Q: What does r2SCAN meta-GGA give for Mn substituting for Cu in La2Rh3CuAl4 (P-4m2) (1 in 4)?
A: The lattice constant a is 4.267 Å, the lattice constant c is 10.39 Å, the mean distance from the doped site to its 4 nearest neighbours is 2.568 Å and the change in volume per atom is 0.354 %.

Task: estimate the SOGGA11 result for Y substituting for Sr in Ba3Sr2Sb3 (P63/mcm) (1 in 12).
Answer: density of states within about 0.4 eV of the Fermi level 0.552 states/eV per atom

Task: estimate the DFT (PBEsol) result for ZrTa2Ir2Ga2 (R-3m).
Answer: energy of formation -0.53 eV per atom

Task: estimate the r2SCAN meta-GGA result for titanium-site magnesium in α-TiAu (1 out of 16).
Answer: lattice constant a 3.343 Å, lattice constant c 6.056 Å, mean distance from the doped site to its 14 nearest neighbours 3.008 Å and change in volume per atom 0.559 %

Task: estimate the DFT (PBEsol) result for CoPt4 (R-3m).
Answer: elastic constant C13 184.5 GPa, elastic constant C33 407.4 GPa, elastic constant C44 58.38 GPa, largest spin moment on one atom 1.976 μB, Poisson's ratio (Hill average) 0.352 and longitudinal speed of sound in a polycrystal 4.487 km/s

Q: What does MACE-MPA-0 (machine-learned potential) give for the neutral zirconium vacancy (next to 6 N) in Zr8In2C3N3 (P-3m1) (48-site supercell, all Δμ = 0 relative to the elemental phases)?
A: The defect formation energy is 3.14 eV.

Task: estimate the r2SCAN meta-GGA result for Sc2AsTe (P63/mmc).
Answer: density of states within about 0.4 eV of the Fermi level 0.465 states/eV per atom

Q: What does r2SCAN meta-GGA give for indium-site silicon (next to 3 S and 3 Se) in In4Se3S2 (C2/m) (1 out of 12)?
A: The lattice constant a is 13.44 Å, the lattice constant b is 3.926 Å, the lattice constant c is 9.864 Å, the mean distance from the doped site to its 6 nearest neighbours is 2.710 Å and the change in volume per atom is -0.423 %.

Task: estimate the r2SCAN meta-GGA result for Al4CN2O (I-42m).
Answer: lattice constant a 4.391 Å and lattice constant c 8.960 Å

Task: estimate the HSEsol result for the (001) surface of V2Al3 (P4132) (8.3 Å film).
Answer: work function 4.30 eV

Q: What does DFT (PBEsol) give for the orthorhombic In2W3O12 (1 0 0) surface (13.5 Å thick layer)?
A: The ionization potential is 8.18 eV.

Q: What does CAM-B3LYP+SOC give for selenium-site sulfur in kesterite-type MgCu2SnSe4 (1 out of 16)?
A: The calculated widest gap near the Fermi level is 3.680 eV and the calculated gap between filled and empty levels is 3.680 eV.